Computed values

rev-vdW-DF2 with HSE06 band edges run on ZB GaAs, argon interstitial (Ar_i), chemical potentials referenced to the elemental phases (remark: a lower state may be missing; not checked against measurements) finished: formation energy for EF in the middle of the band gap = 4.43 eV, most stable charge state with the Fermi level at midgap = 0.00 e
rev-vdW-DF2 with HSE06 band edges run on sphalerite ZnTe, hydrogen interstitial (H_i), chemical potentials referenced to the elemental phases (remark: not checked against measurements) finished: formation energy for EF in the middle of the band gap = 1.45 eV, most stable charge state with the Fermi level at midgap = -1 e